First-principles data

Compound; Space group; Method; Result
4H-indium monoarsenide; P63mc, hexagonal; the study of doping limits (r2SCAN+rVV10, against HSE06's band edges); "VBM-referenced Fermi energy at the hole-doping limit -0.59 eV; n-type doping limit below the conduction band minimum -1.19 eV"
KBiO3 (potassium bismuthate); Fd-3m, cubic; the study of doping limits (r2SCAN, against HSE06's band edges); VBM-referenced Fermi energy at the hole-doping limit 0.98 eV
Cu2MgHfO4; P2/m, monoclinic; the study of doping limits (r2SCAN, against HSE06's band edges); "VBM-referenced Fermi energy at the hole-doping limit 0.11 eV; n-type doping limit below the conduction band minimum 2.14 eV"
Ba2ZrSnO6; P4/mmm; the study of doping limits (r2SCAN, against HSE06's band edges); "VBM-referenced Fermi energy at the hole-doping limit 0.81 eV; n-type doping limit below the conduction band minimum -0.63 eV"
ordered Hg0.75Zn0.25S; I-42m, tetragonal; the study of doping limits (r2SCAN, against HSE06's band edges); "VBM-referenced Fermi energy at the hole-doping limit 0.20 eV; n-type doping limit below the conduction band minimum -0.67 eV"
LiAlSi2As4; Pmn21, orthorhombic; the study of doping limits (r2SCAN, against HSE06's band edges); "VBM-referenced Fermi energy at the hole-doping limit 0.30 eV; n-type doping limit below the conduction band minimum 0.33 eV; lesser of the p-type doping limit above E_V and the n-type doping limit below E_C 0.30 eV"
Sn3Ge20; Pm-3n; the study of doping limits (r2SCAN+rVV10, against HSE06's band edges); "VBM-referenced Fermi energy at the hole-doping limit -0.16 eV; n-type doping limit below the conduction band minimum -0.17 eV"